Computed values

## otherwise passivated Si(001)-(2×1):Cl surface, reaction I* + H* → HI(g) (recombinative desorption) at the two atoms of one dimer (Si-I and Si-H), in-plane supercell area of 2.36 nm²
r²SCAN+rVV10 results
remark: its k-points omit Γ, so the gap may be too wide; the saddle may be that of another motion
theoretical thin-slab band gap with surface states for the activated complex: 1.43 eV